- FeIrRh3 (space group No. 8): LDA (remark: not the ground state; doubtful: it includes the strain energy of another functional's geometry) energy of mixing from FeIr4 and FeRh4 in the I4/m structure -13.55 meV/atom